Formula & Space group & Method & Remark & Energy of mixing ΔE$_{mix}$ (reference states: Sc$_{3}$Ru$_{2}$Ni and Sc$_{3}$Co$_{2}$Ni, both in space group P4/mmm) [meV per atom] \\
\hline
Ni$_{2}$RuCo$_{3}$Sc$_{6}$ & I4mm, tetragonal & LDA & doubtful: it includes the strain energy of another functional's geometry & -7.433 \\